{"formula": "magnesium ditelluride (MgTe2)", "sg": "I4/mcm", "xc": "DFT-LDA", "density of states within about 0.2 eV of the Fermi level [states/eV per atom]": 0.208}
{"formula": "VZrB4", "sg": "Immm", "case": "lattice parameters set to TaVB4 values", "xc": "GGA-PBEsol", "density of states within about 0.2 eV of the Fermi level [states/eV per atom]": 0.304, "Drude plasma energy (mean over directions) [eV]": 5.517, "resistivity times mean free path, ρλ (mean over directions) [10⁻¹⁶ Ω m²]": 9.916}
{"formula": "molybdenum diarsenide (MoAs2)", "sg": "P63/mmc", "case": "lattice parameters set to CrAs2 values", "xc": "AM05", "density of states within about 0.2 eV of the Fermi level [states/eV per atom]": 0.174}
{"formula": "AlZn2PdLa", "sg": "Imm2", "xc": "r2SCAN meta-GGA", "density of states within about 0.2 eV of the Fermi level [states/eV per atom]": 0.669, "Drude plasma energy (mean over directions) [eV]": 5.080, "resistivity times mean free path, ρλ (mean over directions) [10⁻¹⁶ Ω m²]": 10.80}
{"formula": "ordered Sc0.5In0.5ZrN2", "sg": "Cmmm", "xc": "rMS-RPBEl", "density of states within about 0.2 eV of the Fermi level [states/eV per atom]": 0.236}
{"formula": "WSc2B6", "sg": "P6/mmm", "xc": "r2SCAN meta-GGA", "density of states within about 0.2 eV of the Fermi level [states/eV per atom]": 0.112}
{"formula": "AuIr2", "sg": "I4/mmm", "xc": "optB88-vdW", "density of states within about 0.2 eV of the Fermi level [states/eV per atom]": 1.128, "mean Fermi velocity [10⁵ m/s]": 3.498}
{"formula": "AgCu3LuMg", "sg": "R3m", "xc": "r²SCAN+SOC", "density of states within about 0.2 eV of the Fermi level [states/eV per atom]": 0.469}
{"formula": "SnGaTi4", "sg": "C2/m", "xc": "r²SCAN+SOC", "density of states within about 0.2 eV of the Fermi level [states/eV per atom]": 0.588}
{"formula": "Mo2Si", "sg": "P4/nmm", "xc": "r2SCAN meta-GGA", "density of states within about 0.2 eV of the Fermi level [states/eV per atom]": 0.682, "Drude plasma energy (mean over directions) [eV]": 4.066, "Drude plasma energy (in the basal plane) [eV]": 4.700, "Drude plasma energy (along c) [eV]": 2.326, "resistivity times mean free path, ρλ (mean over directions) [10⁻¹⁶ Ω m²]": 11.92, "resistivity times mean free path, ρλ (in the basal plane) [10⁻¹⁶ Ω m²]": 9.334}
{"formula": "InGa3P3Bi", "sg": "R3m", "xc": "r2SCAN meta-GGA", "density of states within about 0.2 eV of the Fermi level [states/eV per atom]": 0.307}
{"formula": "SnCu5", "sg": "R32", "xc": "mBEEF", "density of states within about 0.2 eV of the Fermi level [states/eV per atom]": 0.270}